Computed values

r2SCAN + one-dimensional multiphonon theory with HSE06 coupling gives the Sc-vacancy pair (Sc_Hf–V_O) in monoclinic hafnium dioxide (P2₁/c, monoclinic) (O site with 4 Hf ligands, mean bond length 2.20 Å, net spin moment 0 μB when the charge is -1 and 1 μB when it is -2) (remark: the pair isn't bound at some charges; one charge would lose its carrier to a band; such values missed their lab check badly, and real capture can be far faster) an electron-capture cross section of the -1 charge state at room temperature, direct multiphonon process of 1.3e-20 cm². HISS + one-dimensional multiphonon theory with HSE06 coupling gives Ta replacing Ga (Ta_Ga) in zincblende gallium monoarsenide (F-43m, cubic) (μ_tot(q = +1) = 1 μB, μ_tot(q = 0) = 2 μB) (remark: other routes probably dominate; such values missed their lab check badly, and real capture can be far faster) a direct multiphonon hole capture cross-section at room temperature, charge state 0 of 2.9e-24 cm². HSE06 + one-dimensional multiphonon theory predicts that Hf replacing Mg (Hf_Mg) in magnesium monoxide (Fm-3m, cubic) (μ_tot(q = +2) = 0 μB, μ_tot(q = +1) = 1 μB) (remark: from an extrapolated curve; other routes probably dominate; such values missed their lab check badly, and real capture can be far faster) has an electron-capture cross section of the +2 charge state at room temperature, direct multiphonon process of 6.7e-17 cm², an electron-capture cross section of the +2 charge state at 150 K, direct multiphonon process of 1.4e-16 cm², an electron-capture cross section of the +2 charge state at 450 K, direct multiphonon process of 4.3e-17 cm², an electron capture coefficient Cn at room temperature by direct multiphonon capture, initial charge state +2 of 1.3e-09 cm³/s and an apparent activation energy for thermally activated electron capture, from σn(T) near 300 K, capture at charge +2 of -0.03 eV. HISS + one-dimensional multiphonon theory with HSE06 coupling gives the C-vacancy pair (C_N–V_N) in β-trisilicon tetranitride (first N site 3-coordinate by Si, mean 1.74 Å, second N site 3-coordinate by Si, mean 1.74 Å, spin-only moments 1 μB (charge -1) and 0 μB (charge -2), charge -1 in a higher-lying local minimum) (remark: the pair isn't bound at some charges; depends on where the coupling is taken; such values missed their lab check badly, and real capture can be far faster) an electron-capture cross section of the -1 charge state at room temperature, direct multiphonon process of 3.1e-22 cm². HISS + one-dimensional multiphonon theory with HSE06 coupling predicts that Au on Hf's site in HfZrO4 (Pc) (net spin 1 μB at charge -2 and 0 μB at charge -3) (remark: it has rearranged away from the named sites; one vibration describes it poorly; depends on where the coupling is taken; such values missed their lab check badly, and real capture can be far faster) has an electron-capture cross section of the -2 charge state at room temperature, direct multiphonon process of 1.4e-21 cm². HSE06 + one-dimensional multiphonon theory predicts that the B-Mg pair (B_Si–Mg_Si) in 4H-carborundum (on two quasi-cubic Si lattice sites, total spin moment 2 μB in the +1 charge state and 3 μB in the 0 charge state) (remark: the spin is unsure; a lower electronic state was found; from an extrapolated curve; other routes probably dominate; such values missed their lab check badly, and real capture can be far faster) has an electron-capture cross section of the +1 charge state at room temperature, direct multiphonon process of 1.2e-15 cm², an electron-capture cross section of the +1 charge state at 150 K, direct multiphonon process of 1.4e-15 cm², an electron-capture cross section of the +1 charge state at 450 K, direct multiphonon process of 1.2e-15 cm², an electron capture coefficient Cn at room temperature by direct multiphonon capture, initial charge state +1 of 2.3e-08 cm³/s and an apparent activation energy for thermally activated electron capture, from σn(T) near 300 K, capture at charge +1 of 0.00 eV. DD-r2SCAN + one-dimensional multiphonon theory with HSE06 coupling gives Ag replacing Zr (Ag_Zr) in baddeleyite (zirconium oxide) (μ_tot(q = 0) = 1 μB, μ_tot(q = -1) = 0 μB) (remark: one charge is never the lowest (negative U); the same atoms are lower as another defect; the host also self-traps holes; from an extrapolated curve; near or past the s-wave limit, so it only shows fast capture; such values missed their lab check badly, and real capture can be far faster) a direct multiphonon hole capture cross-section at room temperature, charge state -1 of 1.4e-14 cm². HSE06 + one-dimensional multiphonon theory gives Na replacing In (Na_In) in bixbyite indium sesquioxide (Ia-3, cubic) (In site with 6 O ligands, mean bond length 2.18 Å, net spin moment 1 μB when the charge is -1 and 0 μB when it is -2) (remark: one charge is never the lowest (negative U); the host also self-traps holes; from an extrapolated curve; near or past the s-wave limit, so it only shows fast capture; such values missed their lab check badly, and real capture can be far faster) a direct multiphonon hole capture cross-section at room temperature, charge state -2 of 3.4e-13 cm², a direct multiphonon hole capture cross-section at 150 K, charge state -2 of 5.4e-13 cm², a direct multiphonon hole capture cross-section at 450 K, charge state -2 of 2.7e-13 cm², a Cp (300 K, direct multiphonon capture, defect charge q = -2 before capture) of 1.8e-06 cm³/s and an activation energy of the hole capture cross section near 300 K for charge state -2 of -0.02 eV. r2SCAN + one-dimensional multiphonon theory with HSE06 coupling gives Mn replacing Hf (Mn_Hf) in hafnium(IV) silicate (I4₁/amd, tetragonal) (μ_tot(q = +1) = 4 μB, μ_tot(q = 0) = 3 μB) (remark: the spin is unsure; from an extrapolated curve; other routes probably dominate; such values missed their lab check badly, and real capture can be far faster) a direct multiphonon hole capture cross-section at room temperature, charge state 0 of 3.2e-19 cm². HSE06 + one-dimensional multiphonon theory predicts that the Sn-Zn pair (Sn_Si–Zn_Si) in diamond cubic elemental silicon (μ_tot(q = 0) = 0 μB, μ_tot(q = -1) = 1 μB) (remark: from an extrapolated curve; other routes probably dominate; such values missed their lab check badly, and real capture can be far faster) has an electron-capture cross section of the 0 charge state at room temperature, direct multiphonon process of 2.2e-23 cm², an electron-capture cross section of the 0 charge state at 450 K, direct multiphonon process of 1.2e-21 cm², an electron capture coefficient Cn at room temperature by direct multiphonon capture, initial charge state 0 of 4.6e-16 cm³/s and an apparent activation energy for thermally activated electron capture, from σn(T) near 300 K, capture at charge 0 of 0.25 eV. DD-r2SCAN + one-dimensional multiphonon theory with HSE06 coupling predicts that the Be-Zn pair (Be_Ga–Zn_Ga) in wurtzite gallium mononitride (μ_tot(q = -1) = 1 μB, μ_tot(q = -2) = 0 μB) (remark: the pair isn't bound at some charges; such values missed their lab check badly, and real capture can be far faster) has an electron-capture cross section of the -1 charge state at room temperature, direct multiphonon process of 1.6e-23 cm². r2SCAN + one-dimensional multiphonon theory with HSE06 coupling gives Mn on Ge's site in rutile GeO2 (P42/mnm) (net spin 3 μB at charge 0 and 4 μB at charge -1) (remark: a lower electronic state was found; other routes probably dominate; such values missed their lab check badly, and real capture can be far faster) a direct multiphonon hole capture cross-section at room temperature, charge state -1 of 3.6e-23 cm². DD-r2SCAN + one-dimensional multiphonon theory with HSE06 coupling gives the Mg-Zn pair (Mg_Zn–Zn_Ga) in indium gallium zinc oxide (P2/m, monoclinic) (cation-ordered structure, total magnetic moment 1 μB for q = 0 and 0 μB for q = -1) (remark: the carrier changes its orbital on the way; from an extrapolated curve; near or past the s-wave limit, so it only shows fast capture; such values missed their lab check badly, and real capture can be far faster) a direct multiphonon hole capture cross-section at room temperature, charge state -1 of 1.8e-13 cm². DD-r2SCAN + one-dimensional multiphonon theory with HSE06 coupling gives interstitial Ni (Niᵢ) in alpha-aluminium oxide (μ_tot(q = +1) = 1 μB, μ_tot(q = 0) = 0 μB) (remark: one vibration describes it poorly; the carrier changes its orbital on the way; from an extrapolated curve; near or past the s-wave limit, so it only shows fast capture; such values missed their lab check badly, and real capture can be far faster) an electron-capture cross section of the +1 charge state at room temperature, direct multiphonon process of 3.7e-12 cm². r2SCAN + one-dimensional multiphonon theory with HSE06 coupling gives C on O's site in hexagonal La2O3 (P-3m1) (net spin 1 μB at charge +1 and 2 μB at charge 0, in a metastable form at charge 0) (remark: one charge is never the lowest (negative U); from an extrapolated curve; such values missed their lab check badly, and real capture can be far faster) an electron-capture cross section of the +1 charge state at room temperature, direct multiphonon process of 1.3e-14 cm². HISS + one-dimensional multiphonon theory with HSE06 coupling gives the As-Zr pair (As_Si–Zr_Si) in quartz (silicon(IV) oxide) (P3₂21, trigonal) (μ_tot(q = +1) = 0 μB, μ_tot(q = 0) = 1 μB) (remark: one charge is never the lowest (negative U); one vibration describes it poorly; such values missed their lab check badly, and real capture can be far faster) a direct multiphonon hole capture cross-section at room temperature, charge state 0 of 7.3e-21 cm². HISS + one-dimensional multiphonon theory with HSE06 coupling gives Pd replacing Ti (Pd_Ti) in tetragonal strontium titanium oxide (μ_tot(q = 0) = 0 μB, μ_tot(q = -1) = 1 μB) (remark: depends on the cell's size; may include a distortion of the host itself; other routes probably dominate; such values missed their lab check badly, and real capture can be far faster) a direct multiphonon hole capture cross-section at room temperature, charge state -1 of 1.4e-19 cm². r2SCAN + one-dimensional multiphonon theory with HSE06 coupling predicts that an O antisite on the N site (O_N) in sinoite (disilicon dinitride oxide) (spin magnetic moments of 1 and 0 μB in charge states 0 and -1, respectively, metastable in charge state -1) (remark: one charge is never the lowest (negative U); such values missed their lab check badly, and real capture can be far faster) has an electron-capture cross section of the 0 charge state at room temperature, direct multiphonon process of 3.2e-14 cm². HISS + one-dimensional multiphonon theory with HSE06 coupling gives the C-vacancy pair (C_O–V_O) in monoclinic gallia (first O site 3-coordinate by Ga, mean 1.91 Å, second O site 4-coordinate by Ga, mean 2.01 Å, spin-only moments 1 μB (charge +1) and 0 μB (charge 0), charge 0 in a higher-lying local minimum) (remark: one charge is never the lowest (negative U); other routes probably dominate; such values missed their lab check badly, and real capture can be far faster) an electron-capture cross section of the +1 charge state at room temperature, direct multiphonon process of 1.2e-15 cm². HISS + one-dimensional multiphonon theory with HSE06 coupling gives Pt replacing In (Pt_In) in zincblende indium monophosphide (μ_tot(q = 0) = 3 μB, μ_tot(q = -1) = 2 μB) (remark: the spin is unsure; from an extrapolated curve; other routes probably dominate; such values missed their lab check badly, and real capture can be far faster) a direct multiphonon hole capture cross-section at room temperature, charge state -1 of 2.4e-20 cm². DD-r2SCAN + one-dimensional multiphonon theory with HSE06 coupling predicts that Cl on O's site in Cu2O (Pn-3m) (net spin 1 μB at charge 0 and 0 μB at charge -1, in a metastable form at charge -1) (remark: it has rearranged away from the named sites; one charge is never the lowest (negative U); such values missed their lab check badly, and real capture can be far faster) has an electron-capture cross section of the 0 charge state at room temperature, direct multiphonon process of 3.9e-18 cm². DD-r2SCAN + one-dimensional multiphonon theory with HSE06 coupling gives interstitial Al (Alᵢ) in wurtzite aluminium nitride (P6₃mc, hexagonal) (μ_tot(q = +2) = 1 μB, μ_tot(q = +1) = 0 μB) (remark: one charge is never the lowest (negative U); other routes probably dominate; such values missed their lab check badly, and real capture can be far faster) an electron-capture cross section of the +2 charge state at room temperature, direct multiphonon process of 2.3e-17 cm². r2SCAN + one-dimensional multiphonon theory with HSE06 coupling gives the Sn vacancy (V_Sn) in tetragonal rutile tin(IV) oxide (μ_tot(q = -3) = 1 μB, μ_tot(q = -4) = 0 μB) (remark: an unsure charge correction; such values missed their lab check badly, and real capture can be far faster) an electron-capture cross section of the -3 charge state at room temperature, direct multiphonon process of 6e-19 cm².